DFT results

- tetragonal Mg5S4Te (space group #82): AM05 heat of formation -1.20 eV per atom
- monoclinic In2Ga2N3Sb (space group #6): DFT-LDA (remark: doubtful: it includes the strain energy of another functional's geometry) heat of formation -0.12 eV per atom
- tetragonal TaNb2Mn3 (space group #123): HSE heat of formation 0.46 eV per atom
- monoclinic CdHg5Se2Te4 (space group #8): optB88-vdW heat of formation -0.21 eV per atom
- cubic Ba2GaBiO6 (space group #225): r²SCAN heat of formation -2.20 eV per atom
- hexagonal CaMoB4 (space group #191): HSE heat of formation -0.34 eV per atom
- monoclinic InSnI2Br (space group #8): DFT-LDA (remark: doubtful: it relaxed to a cell whose proportions differ from the given one's by over 8%) heat of formation -0.92 eV per atom
- monoclinic PdSe5 (space group #10): r²SCAN heat of formation -0.09 eV per atom